Simulation summary

ScMn2B2 (I4/mmm, no. 139); r²SCAN; states at the Fermi level 0.39 per eV per atom
AgTe (C2/m, no. 12); r2SCAN+rVV10; wavelength (dip in reflectance) 680 nm; reflectance (dip in reflectance) 30 %
Sr12Zn6In (Im-3); r²SCAN; elastic constant (C11) 29.1 GPa; elastic constant (C12) 13.7 GPa; elastic constant (C44) 11.1 GPa
NaPbAlF6 (P-31c, no. 163); r²SCAN; field gradient Vzz (Al) 0.091 ×10²¹ V/m²; field gradient's asymmetry (Al) 0.00; quadrupole coupling size (Al) 0.323 MHz; highest NQR line (Al) 0.097 MHz; field gradient Vzz (F) 6.99 ×10²¹ V/m²; field gradient's asymmetry (F) 0.36
TaRu2Pt (P4/mmm); r²SCAN; absorption of a small sphere in water (400 to 700 nm) 6.8 μm²/μm³; absorption of a small sphere in water (700 to 1350 nm) 4.4 μm²/μm³
InF (P4/nmm, no. 129); r2SCAN+rVV10; bulk modulus 20 GPa
KAgZrSeS2 (P2_1/m, no. 11); r²SCAN; mean Bader charge (K) 0.84 e; mean Bader charge (Ag) 0.20 e; mean Bader charge (Zr) 2.16 e; mean Bader charge (Se) -0.85 e; mean Bader charge (S) -1.17 e
K4Nb2S11 (Pca2_1, no. 29); r2SCAN+rVV10; calculated band gap 1.62 eV
Yb(CH3ON)2(HCO2)3 (C2, no. 5); r²SCAN; other spins edge below the valence band top 0.08 eV; other spins edge above the conduction band bottom 4.13 eV
YTaO2(TeO3)2 (Cmce, no. 64); r2SCAN shifted to the HSE06 gap; refractive index at long wavelengths 2.08; electronic permittivity 4.33; refractive index at 589 nm 2.13; birefringence at long wavelengths 0.123; birefringence at 589 nm 0.138; Abbe number 29
CaMgF4 (P4/nbm, no. 125); r²SCAN; mean Bader charge (Ca) 1.70 e; mean Bader charge (Mg) 1.80 e; mean Bader charge (F) -0.87 e
Ag4TiTe4 (I-42m, no. 121); r2SCAN+rVV10; mean electron effective mass 1.60 m_e